With r2SCAN, we obtain for tetragonal SnIn2Mg (space group P4mm) a plasma frequency of 8.26 eV, a rms Fermi velocity of 12.4 ×10⁵ m/s, a resistivity times mean free path of 9.55 ×10⁻¹⁶ Ω m², a lowest plasma frequency of 7.84 eV, a highest plasma frequency of 8.45 eV and a resistivity times mean free path along best axis of 9.17 ×10⁻¹⁶ Ω m².